tetragonal InGa2N3 (I-4m2), +2% uniaxial strain along [001] by DFT-PBEsol → strain averaged over the two transverse directions -0.726 %
trigonal B2NP (P3m1), +1% uniaxial strain along [1-100] by DFT-PBEsol → strain averaged over the two transverse directions -0.137 %
rhombohedral TaWCN (R3m), +1.5% uniaxial strain along [0001] by DFT-PBEsol → strain averaged over the two transverse directions -0.431 %
trigonal SnSiC2 (P3m1), -1% uniaxial strain along [0001] by DFT-PBEsol → strain averaged over the two transverse directions 0.157 %
CSi3 (P3m1), +1% uniaxial strain along [0001] by DFT-PBE → strain averaged over the two transverse directions -0.279 %
h-BN (P63/mmc), -1.5% uniaxial strain along [1-100] by rev-vdW-DF2 → strain averaged over the two transverse directions 0.131 %
tetragonal Sc2Ni2Sn (P4/mbm), -1.5% uniaxial strain along [001] by DFT-PBE → strain averaged over the two transverse directions 0.533 %
hexagonal Co6PtNi (P-6m2), -1% uniaxial strain along [11-20] by DFT-PBEsol → strain averaged over the two transverse directions 0.284 %